According to RPBE, the fcc Cu Σ27(115)[1-10] symmetric tilt grain boundary with a solute P atom (areal solute density 1/1.00 nm⁻²) (remark: the same calculation in r2SCAN missed its lab check) has a lowest segregation energy, referenced to a substitutional site in bulk Cu (negative values favour segregation) of -0.23 eV.